Calculated properties

[DFT-PBEsol] niobium trialuminide (Al3Nb) [#139], randomly distributed substitutional Nb on Al sites, D022 structure, 3.1 per 100 lattice sites, or 4% of the Al sites: density of states at the Fermi level = 0.21 states/(eV atom)
[RPBE on rescaled r²SCAN geometries] tantalum metal (Ta) [#229], substrate-free layer, 0.7 nm thick, parallel to the (110) plane, 3 atomic layers, with 6.5 N atoms/nm² adsorbed in an ordered layer on the top face: density of states at the Fermi level (per atom of the conductor) = 1.26 states/(eV atom)
[RPBE on rescaled r²SCAN geometries] copper (Cu) [#225], substrate-free layer, 1.43 nm thick, parallel to the (100) plane, 8 atomic layers: density of states at the Fermi level = 0.315 states/(eV atom)
[r²SCAN on PBEsol geometries] iridium (Ir) [#225], randomly distributed substitutional Al on Ir sites, 5.8 per 100 lattice sites: density of states at the Fermi level = 0.83 states/(eV atom)
[RPBE on rescaled r²SCAN geometries] copper dialuminide (CuAl2) [#140], substrate-free layer, 1.84 nm thick, parallel to the (110) plane, 17 atomic layers, both faces Al-terminated and cut 1.35 Å above the next Al layer: density of states at the Fermi level = 0.394 states/(eV atom)
[PBEsol on rescaled r²SCAN geometries] NiSi [Pnma], free-standing 0.5 nm thick (010) film, 3 atomic layers: density of states at the Fermi level = 0.378 states/(eV atom)
[RPBE on rescaled PBEsol geometries] cobalt aluminide (CoAl) [#221], substrate-free layer, 1.2 nm thick, parallel to the (110) plane, 6 atomic layers, with 8.9 O atoms/nm² adsorbed in an ordered layer on the top face: density of states at the Fermi level (per atom of the conductor) = 0.585 states/(eV atom)
[PBEsol on rescaled r²SCAN geometries] MoSi2 [I4/mmm], free-standing 1.13 nm thick (110) film, 5 atomic layers, with 5.6 H atoms/nm² adsorbed in an ordered layer on the top face: density of states at the Fermi level (per atom of the conductor) = 0.314 states/(eV atom)
[DFT-r2SCAN] titanium monosilicide (TiSi) [#62], suspended 0.45 nm diameter [010]-oriented nanowire, 4 atoms per repeat, as Ti2Si2 (remark: a lower magnetic state may have been missed; magnetic here, unlike the bulk, perhaps spuriously): density of states at the Fermi level = 0.567 states/(eV atom)
[LDA on PBEsol geometries] ruthenium metal (Ru) [#194], randomly distributed N interstitials, 6.2 per 100 lattice sites: density of states at the Fermi level = 0.80 states/(eV atom)
[RPBE on rescaled r²SCAN geometries] titanium disilicide (TiSi2) [#70], substrate-free layer, 0.85 nm thick, parallel to the (001) plane, with a the shortest axis and c the longest, 4 atomic layers: density of states at the Fermi level = 0.769 states/(eV atom)
[DFT-r2SCAN] nickel monoaluminide (NiAl) [#221], suspended 1.49 nm diameter [111]-oriented nanowire, 74 atoms per repeat, as Al37Ni37: density of states at the Fermi level = 0.572 states/(eV atom)